Computed values

- SnZnSe2 in R3m: LDA single-crystal elastic constant C33 40.33 GPa, single-crystal elastic constant C44 10.81 GPa, Poisson's ratio (Hill) 0.272
- NaCrSe$_{2}$ in R$\bar{3}$m, #166, (11$\bar{2}$0) slab, 3.7 Å film: r²SCAN max. atomic spin moment m$_{s}$ 2.940 μB